Formula; Symmetry; System; Functional; Remark; Result
H-phase Ti2AlN; -; -; HSE06; -; density of electronic states g(E) within roughly 0.4 eV on either side of the Fermi level 0.329 states/eV per atom
Rh2Pt4In7Sn; No. 6; -; r2SCAN; -; "density of electronic states g(E) within roughly 0.4 eV on either side of the Fermi level 0.465 states/eV per atom; energy relative to the composition-weighted average of RhPt2Sn4 and RhPt2In4 in their R-3m forms 6.308 meV/atom"
Mg2Au9Zn; P4/mmm; neutral Mg vacancy, 24-atom cell; BEEF-vdW; -; density of electronic states g(E) within roughly 0.4 eV on either side of the Fermi level 0.296 states/eV per atom
Zr5Te4; No. 87; point defect Ta_Zr (12-fold site), x_Ta = 10%; MS2; -; density of electronic states g(E) within roughly 0.4 eV on either side of the Fermi level 0.557 states/eV per atom
Ti5PdSb2; No. 140; -; r2SCAN; -; density of electronic states g(E) within roughly 0.4 eV on either side of the Fermi level 1.120 states/eV per atom
hexagonal Mn3Ga; -; point defect Zr_Mn, 1 in every 18 substituted; r2SCAN; not the ground state; "density of electronic states g(E) within roughly 0.4 eV on either side of the Fermi level 0.789 states/eV per atom; spin polarization ratio near the Fermi energy -45.21 %; total magnetization of the cell 56.39 μ_B; max. atomic spin moment ms 3.638 μ_B"
Y3Pd12In; No. 123; point defect Hf_Y (site 2 of 2), 1 in every 6 substituted; r2SCAN; -; density of electronic states g(E) within roughly 0.4 eV on either side of the Fermi level 0.523 states/eV per atom
Hf4GePN2; No. 187; -; r2SCAN; -; density of electronic states g(E) within roughly 0.4 eV on either side of the Fermi level 0.314 states/eV per atom
YNi4Ga6; No. 187; neutral point defect Ni_Ga (12-fold site), 33-atom simulation cell; HISS; -; density of electronic states g(E) within roughly 0.4 eV on either side of the Fermi level 0.296 states/eV per atom
Zr4InN; No. 10; -; PBEsol; doubtful: the average over energy may be far from the value at the Fermi level itself, and can even change the other way; density of electronic states g(E) within roughly 0.4 eV on either side of the Fermi level 0.749 states/eV per atom
CdI2-type HfTe2; -; point defect S_Te, 1 in every 18 substituted; HSE06+D3(BJ); -; density of electronic states g(E) within roughly 0.4 eV on either side of the Fermi level 0.154 states/eV per atom
La2ZrRh4Sb3; P-4m2; neutral Sb vacancy (4-fold site), 30-atom cell; r2SCAN-L; -; density of electronic states g(E) within roughly 0.4 eV on either side of the Fermi level 0.739 states/eV per atom
TiAl3; No. 12; point defect Zr_Ti, 1 in every 9 substituted; PBEsol; doubtful: it relaxed to a cell whose proportions differ from the given one's by over 8%; density of electronic states g(E) within roughly 0.4 eV on either side of the Fermi level 0.561 states/eV per atom
Ta5Ti3C8; No. 21; point defect W_Ti (site 2 of 2), 1 in every 6 substituted; PBEsol; -; density of electronic states g(E) within roughly 0.4 eV on either side of the Fermi level 0.311 states/eV per atom
Nb3Se4; No. 176; point defect P_Se (6-fold site), 1 in every 24 substituted; r2SCAN; -; density of electronic states g(E) within roughly 0.4 eV on either side of the Fermi level 0.424 states/eV per atom
In3Te4; R-3m; Zr substituting for In (site 2 of 2), 1 in 12; rVV10; -; density of electronic states g(E) within roughly 0.4 eV on either side of the Fermi level 0.353 states/eV per atom
Ti7GaN2; No. 225; point defect O_N, 1 in every 8 substituted; r2SCAN+D3(BJ)-ATM; doubtful: the average over energy may be far from the value at the Fermi level itself, and can even change the other way; density of electronic states g(E) within roughly 0.4 eV on either side of the Fermi level 0.810 states/eV per atom
MgYAg6; No. 12; neutral point defect v_Ag (next to 8 Ag, 3 Mg and 1 Y), 32-atom simulation cell; PBEsol; -; density of electronic states g(E) within roughly 0.4 eV on either side of the Fermi level 0.405 states/eV per atom
rhombohedral BaBiO3; -; point defect Mg_Bi (site 1 of 2), 1 in every 6 substituted; PBEsol; -; density of electronic states g(E) within roughly 0.4 eV on either side of the Fermi level 0.085 states/eV per atom
Sr2Pd5P2; No. 123; point defect La_Sr (16-fold site), 1 in every 8 substituted; r2SCAN; -; density of electronic states g(E) within roughly 0.4 eV on either side of the Fermi level 0.334 states/eV per atom
Ca2Ni3P4; No. 115; -; LDA; -; density of electronic states g(E) within roughly 0.4 eV on either side of the Fermi level 0.494 states/eV per atom
Ti3Pd5; P4/mmm; -; OFR2; -; density of electronic states g(E) within roughly 0.4 eV on either side of the Fermi level 0.718 states/eV per atom
Ti4RuNi3Si4; No. 6; -; LDA; -; density of electronic states g(E) within roughly 0.4 eV on either side of the Fermi level 0.715 states/eV per atom
SrIr2B2; No. 70; neutral point defect v_B, 30-atom simulation cell; r2SCAN+SOC; -; density of electronic states g(E) within roughly 0.4 eV on either side of the Fermi level 0.240 states/eV per atom